With DFT-HSE06, we obtain for the (100) face of barium trisulfide (BaS₃) (Aea2, orthorhombic) (t_film = 3.4 Å) a surface energy γ of 0.3 J/m2.
With DFT-r2SCAN, we obtain for iridium at the silicon position in β-silicon nitride (1 out of 18) a total spin moment per cell of 1 Bohr magnetons and a maximum spin magnetic moment on a single atom of 0.386 Bohr magnetons.